Calculated properties

With MACE-MPA-0 (machine-learned potential), we obtain for AuPt2Zn in I-4m2 a bulk modulus B of 165 GPa.
With BEEF-vdW, we obtain for Ca6SiGeO2 in Fm-3m a bulk modulus B of 56 GPa.